First-principles data

When Ti₆Mo₂CuNi₃ (I4mm) is calculated with DFT (r2SCAN), the ρ_calc is 6.946 g cm⁻³, the nearest-neighbor distance averaged over all atoms is 2.622 Å, the length of lattice vector a is 4.408 Å, the cell parameter along the c axis is 17.68 Å, the mean bond length at the Cu site for 14-fold coordination is 2.820 Å and the mean bond length at the Ni site for 14-fold coordination is 2.816 Å.
When VRuPtAu (Pmmm) is calculated with PBEsol+SOC, the DOS within ~0.2 eV of EF is 1.004 states/eV per atom, the largest local spin magnetic moment μ_spin is 0.910 μ_B and the maximum absolute local orbital moment is 0.023 μ_B.